* YPt2(110)/CaCN2(01-12) stack: r2SCAN+rVV10 with HSE06 band edges (remark: this method failed a lab check: a barrier's change between two metals on one substrate) Schottky barrier to the conduction band 2.25 eV, Schottky barrier to the valence band 2.60 eV
* rhombohedral LaAlO3(10-14) with a ZrMo2(110) overlayer: r2SCAN+rVV10 (remark: this method failed a lab check: work of separation) ideal work of separation (W_sep) 2.51 J/m^2
* a-HfO2 covered by LuMo: r2SCAN (remark: a learned potential made the glass; this method failed a lab check: effective work function on HfO₂) effective work function (EWF) 3.40 eV
* Al3 Cu1 Y2 (Cm, no. 8): r2SCAN modulus of rigidity 57 GPa, Young's modulus E 138 GPa